DFT results

monoclinic ZrO<sub>2</sub> (P2<sub>1</sub>/c), Ga substitutional on Zr complexed with a Sc substitutional on Zr, charge -1, spin 1/2, about C1 symmetry, nucleus: O with 3 Zr at 2.05 to 2.20 Å, 2.73 Å from the atom with the most spin
functional: r2SCAN on HSE06 geometries
remark: this charge is never the stable one; in a test radical the isotropic part was over 25% off the all-electron value
Fermi contact hyperfine coupling a<sub>iso</sub> of ¹⁷O: -12.8 MHz
electron–nuclear dipolar coupling constant T for ¹⁷O (A∥ = A<sub>iso</sub> + 2T): -9.92 MHz

a bilayer of GaSe-type Ga2SeTe (Se-Ga-Ga-Te from the bottom) on SnSe2 sliding from AbC AbbA to AbC BccB stacking, sites lettered from the bottom, anions in capitals, strained to a common lattice
functional: r2SCAN+rVV10
remark: not checked against measurements
interlayer binding energy (in AbC AbbA stacking): 15.46 meV/Å²
sliding energy barrier per cell from AbC AbbA stacking: 19.59 meV per unit cell
activation energy for interlayer sliding per unit area from AbC AbbA stacking: 1.514 meV/Å^2
sliding barrier out of AbC BccB stacking: 15.39 meV per unit cell

GeS<sub>2</sub> in the amorphous state, reaction Ge-S + H2 → Ge-H + H-S of one molecule with one Ge-S bond, attack on the Ge of an GeS4 unit at one 2.25 Å bond chosen for a low saddle point, leaving S shared by 2 Ge with a bridging angle of 104°
functional: r2SCAN+rVV10
remark: barely checked against measurements; a learned potential made the glass; other bonds change too; probably about 0.2 eV too low, to judge by coupled cluster on molecules; the highest of 2 saddles; the molecule is no longer intact at the start; a higher saddle may lie on the way
ΔE‡ relative to the molecule's lowest minimum beside the bond: 0.81 eV

amorphous In-Ga oxide (In:Ga = 1:2), O atom (bonded to 1 In and 3 Ga; 2.51 Å from the defect) at an O vacancy (charge +2; the missing O was bonded to 2 In and 2 Ga; nearest metals In at 2.0 Å, Ga at 2.3 Å, Ga at 2.4 Å, In at 2.5 Å and In at 3.5 Å)
functional: HSE06 on r2SCAN geometries
remark: such values missed their lab check; a learned potential made the glass
¹⁷O C_Q: -2.23 MHz

substitutional gallium on an ruthenium site in a-Ru<sub>37</sub>Ta<sub>37</sub>N<sub>26</sub>, mean across local environments, one per site
functional: DFT-r2SCAN
remark: not checked against measurements; a learned potential made the glass; some hops end in hardly any well; some hops differ from the host atom's; only 1 site gave a value; sites were chosen for an easy hop of the host's atom
E<sub>a</sub>(vacancy hop) − E<sub>a</sub>(Ru self-hop), from barrier difference minus vacancy binding: -0.73 eV

amorphous In-Ga-Zn-O (In:Ga:Zn = 5:1:3), O atom (bonded to 1 Ga and 2 Zn at 1.81 to 2.01 Å), pristine, quenched model 6
functional: DFT-r2SCAN
remark: such values missed their lab check; a learned potential made the glass
¹⁷O C_Q: 3.15 MHz
EFG asymmetry parameter η: 0.78

diamond cubic Si (Fd-3m), Pt at a substitutional site complexed with C at an interstitial site, total spin moment of 1 μB in the +1 charge state and 0 μB in the 0 charge state, with a metastable structure in the +1 charge state
functional: HSE06 + one-dimensional multiphonon theory
remark: the same atoms are lower as another defect; the spin is unsure; from an extrapolated curve; such values missed their lab check badly, and real capture can be far faster
direct non-radiative multiphonon capture cross-section for holes at room temperature, defect initially in charge state 0: 3e-14 cm²
direct non-radiative multiphonon capture cross-section for holes at 150 K, defect initially in charge state 0: 5.4e-14 cm²
direct non-radiative multiphonon capture cross-section for holes at 450 K, defect initially in charge state 0: 2.1e-14 cm²
hole capture coefficient C<sub>p</sub> at room temperature by direct multiphonon capture, initial charge state 0: 4.7e-07 cm³/s
E<sub>a</sub> of the hole-capture cross-section σ<sub>p</sub>(T) around 300 K (initial charge state q = 0): -0.02 eV

ordered Hf<sub>0.5</sub>Zr<sub>0.5</sub>O<sub>2</sub> (Pc), Al substitutional on Zr complexed with a F substitutional on O, polar orthorhombic phase, Hf and Zr in alternate (001) planes, charge +1, spin 1/2, on the O site with 2 Hf and 1 Zr at a mean 2.11 Å, about C1 symmetry, nucleus: O with 1 Al at 1.89 Å, 1 Hf at 2.30 Å and 1 Zr at 2.60 Å, with the most spin
functional: PBEsol on HSE06 geometries
remark: a lower, rearranged state exists
Fermi contact hyperfine coupling a<sub>iso</sub> of ¹⁷O: -30.1 MHz
electron–nuclear dipolar coupling constant T for ¹⁷O (A∥ = A<sub>iso</sub> + 2T): -87.2 MHz
C<sub>Q</sub>(¹⁷O): -8.30 MHz
integrated spin magnetization in the atom's Voronoi volume: 0.574 electrons

amorphous In-Ga-Zn-O (In:Ga:Zn = 3:1:1), In atom (bonded to 4 O; to 6 O without the defect; 2.21 Å from the defect) at an O vacancy (charge 0; the missing O was bonded to 2 In, 1 Ga and 1 Zn; nearest metals Ga at 1.4 Å, In at 2.0 Å, In at 2.2 Å, Zn at 2.6 Å and Ga at 3.2 Å)
functional: LAK on r2SCAN geometries
remark: such values missed their lab check, which had only other elements; a learned potential made the glass; it may ionize in a larger cell; the sign means little, as η is near 1
¹¹⁵In quadrupole coupling C_Q (eQV_zz/h): 276 MHz

hafnon (HfSiO<sub>4</sub>), B substitutional on Si complexed with an O vacancy, charge +1, atom: O with 1 B at 1.38 Å and 2 Hf at 2.21 to 2.40 Å, 1.4 Å from the defect
functional: PBEsol ΔSCF on r2SCAN geometries
remark: such values missed their lab check
binding-energy shift of the O 1s photoemission peak from its position in the defect-free material: 0.37 eV

Si<sub>0.5</sub>Ge<sub>0.5</sub>(100)-(2×1) with its dimer atoms each bearing one Cl, etch step (*Ge)2SiCl2 + Cl(g) → (*Ge)SiCl3 + *Ge• (Cl• breaking the Si-Ge back bond, from the Si side; once the site has reacted with 1 Cl2), initial bond lengths at one Si site: Si–Cl 2.03 and 2.09 Å, Si–Ge 2.37 and 2.43 Å, cell area 1.22 nm²
functional: r2SCAN+rVV10
remark: includes the strain of a crowded layer; one random arrangement of the alloy; the saddle covers only a later part of the step; the saddle may be that of another motion
r(Si-Cl) at the TS, bond formed: 3.61 angstrom
Si-Ge separation at the saddle point (bond broken in the reaction): 2.50 angstrom
ω<sub>imag</sub> at the TS, lower bound on its absolute value: 26 cm^-1

amorphous In-Ga oxide (In:Ga = 1:1), Ga atom (bonded to 4 O; to 5 O without the defect; 2.22 Å from the defect) at an O vacancy with one H 3.4 Å away (charge -1; as H on metal; the missing O was bonded to 3 In and 1 Ga; the metals nearest to the vacant site are In at 1.5 Å, In at 2.0 Å, Ga at 2.2 Å, In at 3.3 Å and Ga at 3.6 Å)
functional: DFT-r2SCAN
remark: such values missed their lab check; a learned potential made the glass; metals trap two of the electrons, and in HSE06 such forms are almost never as stable as charge +1
⁷¹Ga C_Q: 18.8 MHz
EFG asymmetry parameter η: 0.82